Calculated properties

Sr3Zn (space group P4/mmm)
functional: r2SCAN
calculated energy band gap: 0.00 eV

Pd8Bi2P (space group Immm)
functional: r2SCAN
bulk modulus B: 135 GPa